Computed values

## CdTe (space group P6₄22, no. 181), under uniaxial strain of -1% in the [0001] direction
DFT (PBEsol) results
mean transverse strain: 0.440 %

## WN (space group P6₃mc, no. 186), 8 GPa
DFT (PBE) results
density of states within about 0.2 eV of the Fermi level: 0.668 states/eV per atom
mean Fermi velocity: 4.062 10⁵ m/s
enthalpy relative to the WC type structure: 89.47 meV/atom

## ordered W₀.₅Mo₀.₅S₂, atomically thin sheet, uniaxial strain εyy = -2%, y in-plane and ⊥ shortest lattice vector
GFN1-xTB (tight binding) results
mean electron mass: 0.53 electron masses

## Sc2InAl2N5 (space group Imm2), Imm2 order with 37% unlike pairs
DFT (r2SCAN) results
lattice constant a: 3.064 Å
lattice constant b: 4.439 Å
lattice constant c: 15.41 Å
density: 5.208 g/cm³
mean distance to the nearest neighbour: 2.116 Å

## Hg5S2Se2Te (space group I-4m2), Imm2 order with 57% unlike pairs
DFT (PBEsol) results
volume: 28.6 Å³ per atom

## Ge3Sn (space group P-4m2), +2% biaxial strain in the (100) plane
GFN1-xTB (tight binding) results
energy relative to the unstrained cell: 7.096 meV/atom
mean in-plane stress, positive in tension: 2.095 GPa

## ordered HfSe₁.₅S₀.₅, atomically thin sheet, uniaxial strain of +0.8% parallel to the shortest primitive vector
DFT (PBE) results
hole mass (harmonic mean over directions): 0.200 m_e
energy relative to the unstrained cell: 0.515 meV/atom
uniaxial stress, positive in tension: 0.549 N/m

## ordered Zr₀.₅Ti₀.₅N (space group R3̄m, no. 166)
DFT (PBE) results
density of states within about 0.2 eV of the Fermi level: 0.406 states/eV per atom
mean Fermi velocity: 6.692 10⁵ m/s

## antiperovskite Sc₃InN, (001) plane strained biaxially by -4.5%
DFT (PBEsol) results
lowest optical phonon at the zone centre (negative if imaginary): 162.4 cm⁻¹

## RbNa₂MnF₅ (space group P4/mbm, no. 127)
PBE+U results
energy of formation: -2.81 eV per atom

## Hf₃Nb₂C₅ (space group R3̄m, no. 166), 5 GPa
DFT (r2SCAN) results
volume: 11.7 Å³ per atom

## WSe₃ (space group P4/ncc, no. 130)
RPBE results
theoretical band gap: 0.66 eV

## ordered Cd₀.₈Hg₀.₂S (space group P3m1, no. 156)
PBEsol+D3(BJ) results
hole mass (harmonic mean over directions): 0.318 m_e

## Li2TaNbO6 (space group C2), -1.5% biaxial strain in the (001) plane
DFT (LDA) results
lattice constant a: 4.910 Å
lattice constant b: 9.370 Å
lattice constant c: 4.940 Å
density: 5.769 g/cm³
mean distance to the nearest neighbour: 1.961 Å
shortest distance from Nb to its first shell of neighbours: 1.934 Å

## SnMoSeTe3 (space group P3m1)
rev-vdW-DF2 results
theoretical band gap: 0.00 eV

## LaRu₃Si₂ (space group P6/mmm, no. 191)
DFT (PBEsol) results
energy of formation: -0.65 eV per atom